Simulation summary

- InFe3O6 (R3), Hg substituting for In, 1 in 4: r2SCAN meta-GGA (remark: doubtful: it includes the strain energy of another functional's geometry) substitution energy E_sub 4.5 eV